First-principles data

| crystal | space group | method | total magnetic moment per atom [Bohr magnetons per atom] |
|---|---|---|---|
| rhombohedral CdIrF₆ | R3̄, No. 148 | DFT-r2SCAN | 0.12 |
| tetragonal Ti₂Au₃Ag | P4mm, No. 99 | DFT (LDA) | 0.00 |